Ta(Hf) in monoclinic HfO2 (spin-polarized, total moment 1 μB at charge state 0 and 2 μB at charge state -1) was studied in DD-r2SCAN (remark: from an extrapolated curve; such barriers missed their lab check, and real ones can be far lower), where its classical barrier for electron capture at charge state 0 (configuration-coordinate diagram) equals 0.01 eV.